N3 Ta2 Zr1 in P-6m2 was studied in PET-OMat-S (machine-learned potential), where its formation energy per atom equals -1.07 eV/atom.
Within DFT-PBE, As1 Cl2 Cu3 P2 in Fmm2 (under an applied pressure of 3 GPa) is found to have a mean atomic volume of 19.6 A^3/atom.